First-principles data

compound	space group	theory	formation energy [eV/atom]
BeSb₂	No. 15	r²SCAN+rVV10	0.01
SrY2Sn9	P4/mmm	r2SCAN meta-GGA	-0.40